First-principles data

WSeTe, ultrathin sheet, two stacked monolayers, same orientation, tellurium over hollow sites; rev-vdW-DF2 (remark: doubtful); ionization energy: 5.5 eV
GeBiSbTe4, ultrathin sheet, bilayer, one layer rotated by 180°, Te over deeper-lying Te; HSE06 (remark: doubtful); ionization energy: 5.4 eV
MoSTe, ultrathin sheet; r²SCAN+D3(BJ) (remark: doubtful); ionization energy: 6.0 eV
WS2, ultrathin sheet; r²SCAN+rVV10+SOC; ionization energy: 5.7 eV
PtSSe, ultrathin sheet, bilayer, 0° twist, S atop Se; HSE06 (remark: doubtful); ionization energy: 5.5 eV
CdI2, ultrathin sheet, untwisted bilayer, I over a subsurface I site of the other layer; HSE06@PBE; ionization energy: 6.8 eV
MoTe2, ultrathin sheet, 180°-twisted bilayer, Te-on-Te stacking; HSE06@PBE; ionization energy: 4.9 eV
InGaS2, sheet, two layers, turned 180°, S over a hollow; PBE+D3 (remark: doubtful); ionization energy: 5.7 eV
PtSe2, ultrathin sheet, untwisted bilayer, Se over a subsurface Se site of the other layer; r2SCAN; ionization energy: 5.0 eV
BiSbS3, ultrathin sheet, 180°-twisted bilayer, S-on-Bi stacking; PBE+D3(BJ) (remark: doubtful); ionization energy: 5.9 eV
HfSe2, ultrathin sheet, untwisted bilayer, Se over a subsurface Se site of the other layer; PBE+D3(BJ); ionization energy: 5.4 eV
Bi2Te3, sheet, two layers, turned 180°, Te over Bi; HSE06@PBE (remark: doubtful); ionization energy: 5.1 eV
SnS2, ultrathin sheet, 2L, parallel orientation, S eclipsing S; LDA; ionization energy: 6.9 eV
InS, ultrathin sheet, bilayer, 0° twist, S atop In; PBEsol+D3(BJ); ionization energy: 6.0 eV
WSSe, ultrathin sheet, bilayer, 180° twist, S above a hollow site; vdW-DF-cx (remark: doubtful); ionization energy: 4.5 eV
CrPCl, ultrathin sheet, 180°-twisted bilayer, P-on-P stacking; r²SCAN+rVV10 (remark: doubtful); ionization energy: 6.8 eV
BiSbSe2Te, ultrathin sheet; PBE+D3(BJ); ionization energy: 5.6 eV
InSe, ultrathin sheet, two stacked monolayers, same orientation, selenium over hollow sites; PBEsol; ionization energy: 5.5 eV
In2TeSe, ultrathin sheet, 180°-twisted bilayer, Se-on-In stacking; HSE06 (remark: doubtful); ionization energy: 5.5 eV
SbBiSeTe2, ultrathin sheet; r²SCAN+rVV10 (remark: doubtful); ionization energy: 5.3 eV
MoSeTe, ultrathin sheet, 180°-twisted bilayer, Se-on-Mo stacking; HSE06 (remark: doubtful); ionization energy: 4.5 eV
SnSb2Te4, ultrathin sheet, bilayer, 0° twist, Te atop Sb; HSE06@PBE; ionization energy: 4.7 eV
InSbSeTe2, ultrathin sheet, 2L, parallel orientation, Te eclipsing Te; PBE+D3(BJ) (remark: doubtful); ionization energy: 5.3 eV
GaSe, sheet; PBE+D3(BJ); ionization energy: 5.8 eV
MoSe2, ultrathin sheet, two stacked monolayers, same orientation, selenium over hollow sites; HSE06@PBE (remark: doubtful); ionization energy: 5.1 eV
MoSSe, ultrathin sheet, bilayer, 0° twist, S atop Se; r2SCAN (remark: doubtful); ionization energy: 4.8 eV
InAuSe2, ultrathin sheet; PBE+D3(BJ) (remark: doubtful: the k-mesh, or the interpolation on it, may be too coarse); ionization energy: 4.5 eV
ZrS2, ultrathin sheet, untwisted bilayer, S over a subsurface S site of the other layer; r2SCAN; ionization energy: 6.7 eV
SnSiCS, ultrathin sheet, 2L, parallel orientation, Sn eclipsing Sn; PBEsol (remark: doubtful); ionization energy: 3.8 eV